## aqueous cleavage of the Ti-N bond of Ti(OH)3-NHTi(OH)3 (a cluster model of the oxidised surface of a nitride of Ti) by HF2⁻ with NH4⁺, explicit solvation by 3 extra waters, 1 molar etchant in preassociated form, bond from metal to entering group formed first
LC-ωPBE-D3(BJ)/SMD//B3LYP-D4 results
remark: this method missed its lab check; includes the metal's uptake of water; the metal may hold too few waters; forms with a further bridge, which can be much lower, were left out
G_rel of the product complex (25 °C, reference: infinitely separated reactants): -107.2 kJ mol⁻¹

## aqueous oxidation of the Si-Si bond of Si(GeH3)(SiH3)(OH)-SiH3 (a cluster model of SiGe) by peracetic acid, stepwise oxidative pathway, 1 M etchant, 3 added explicit waters
PBE0-D3(BJ)/SMD//B3LYP-D4 results
remark: this method missed its lab check
G_rel of the product complex (25 °C, reference: infinitely separated reactants): -482.3 kJ mol⁻¹

## H₃PO₄-mediated Si–O bond scission in aqueous Si(OH)₃-OTi(OH)₃ (a molecular model of titanium silicate), microsolvated by 3 extra waters, 1 mol/L etchant, associative route
LC-ωPBE-D3(BJ)/SMD//B3LYP-D4 results
remark: this method missed its lab check; includes the metal's uptake of water; the metal may hold too few waters; forms with a further bridge, which can be much lower, were left out
G_rel of the product complex (25 °C, reference: infinitely separated reactants): 20.4 kJ mol⁻¹

## bond-cleaving attack of water, assisted by H₃PO₄, on the Si–O bond of the SiON cluster model Si(OSiH₃)₂(NH₂)-OSiH₃ in the aqueous phase, microsolvated by 3 extra waters, 1 mol/L etchant, associative route
ωB97M-V/C-PCM//B3LYP-D4 results
remark: this method missed its lab check
G_rel of the product complex (25 °C, reference: infinitely separated reactants): 18.8 kJ mol⁻¹